Simulation summary

At the r2SCAN meta-GGA level, the P-Ti3AlC(100) surface shows a surface energy of 2.1 J/m².